{"formula": "Pd5Au2Sn", "sg": "I4/mmm, tetragonal", "xc": "r2SCAN", "formation energy per atom [eV per atom]": -0.32}
{"formula": "Bi4As3Te", "sg": "Pm", "xc": "r²SCAN+rVV10", "formation energy per atom [eV per atom]": -0.03}
{"formula": "BiIrS", "sg": "P21/c, monoclinic", "xc": "r2SCAN", "formation energy per atom [eV per atom]": -0.31}
{"formula": "LaBi2RuO8", "sg": "Cmmm, orthorhombic", "xc": "r2SCAN", "formation energy per atom [eV per atom]": -1.55}
{"formula": "LiAgPb2F6", "sg": "R-3, rhombohedral", "xc": "r2SCAN", "formation energy per atom [eV per atom]": -2.37}
{"formula": "SbAs3", "sg": "Pmm2", "xc": "r2SCAN", "formation energy per atom [eV per atom]": 0.05}
{"formula": "Ba2InZrS5", "sg": "Cmc21, orthorhombic", "xc": "r²SCAN+rVV10", "formation energy per atom [eV per atom]": -1.83}
{"formula": "Y2SiCl2", "sg": "P-3m1, trigonal", "xc": "r²SCAN+rVV10", "formation energy per atom [eV per atom]": -1.87}